Computed values

Cu3Pt3S8 (No. 166) was studied in r2SCAN meta-GGA, where its net magnetic moment μ equals 0.00 μB/atom.
La3Cr2N6 (I4/mmm) was studied in r2SCAN+rVV10, where its volume equals 13.4 Å³/atom.
Within HSE06 hybrid DFT, CsSi2BO6 (I41/acd) is found to have a calculated electronic band gap of 7.17 eV.
Within r2SCAN+rVV10, CdGeSbP (No. 9) is found to have an E_f of -0.05 eV atom⁻¹.